Computed values

Compound, Case, Theory, Remark, Relative energy (on-surface boron taken as zero) [eV]
atomic boron incorporated interstitially in tetragonal WSi2 just below its Si-terminated (112) facet, "B coverage of 1.2 atoms/nm², most favorable site 2.15 to 4.3 Å beneath the surface", RPBE on rescaled rev-vdW-DF2 geometries, "the same calculation in rev-vdW-DF2 missed its lab check on pure metals; reference state: metastable, as a structure with a displaced host atom lies lower", -0.27